Calculated properties

Within vdW-DF2, a Zn dopant on an In site (next to 2 As and 2 P) in In4AlPAs4 (#119) (1/12 substitution) (remark: doubtful: it includes the strain energy of another functional's geometry) is found to have a ΔE_sub of 0.3 eV.
A Hf dopant on a Ta site (site 2 of 2) in Ta2NbWSi8 (#10) (1/8 substitution) was studied in OFR2 (remark: doubtful: it includes the strain energy of another functional's geometry), where its ΔE_sub equals 0.4 eV.
An Au dopant on a Ru site in La3Ru (#62) (1/8 substitution) was studied in DFT (PBEsol), where its ΔE_sub equals -0.8 eV.
Ag substituting for Zn (site 2 of 2) in MgZn3Te4 (Amm2) (1 in 12) was studied in DFT (PBEsol), where its ΔE_sub equals 1.2 eV.
Within r2SCAN+rVV10, Sb substituting for Te (site 2 of 3) in Mg3Cd2ZnTe6 (P-4m2) (1 in 24) (remark: doubtful: it includes the strain energy of another functional's geometry) is found to have a ΔE_sub of 2.1 eV.
Within HSE06 hybrid DFT, a Co dopant on an Al site in Y3AlO6 (#36) (1/4 substitution) is found to have a ΔE_sub of 4.6 eV.
A Ni dopant on a Ti site in Ti3Al (#194) (1/18 substitution) was studied in r2SCAN meta-GGA, where its ΔE_sub equals 0.5 eV.
A Bi dopant on an As site in AgAsS (#62) (1/8 substitution) was studied in PET-OMat-S (machine-learned potential), where its ΔE_sub equals 0.1 eV.
Within r2SCAN meta-GGA, a La dopant on a Sr site in Sr2Pd4GeAs3 (#21) (1/6 substitution) is found to have a ΔE_sub of -0.9 eV.
Within PET-OMat-S (machine-learned potential), a Cu dopant on an Ag site (site 1 of 2) in PtAg3 (#139) (1/24 substitution) is found to have a ΔE_sub of 0.2 eV.
Within DFT (PBEsol), a Hf dopant on a Cu site in CuBC4N4 (#215) (1/4 substitution) is found to have a ΔE_sub of 0.6 eV.
A Ga dopant on a Fe site in FeAl6 (#63) (1/4 substitution) was studied in r2SCAN-L (remark: doubtful: it includes the strain energy of another functional's geometry), where its ΔE_sub equals 2.9 eV.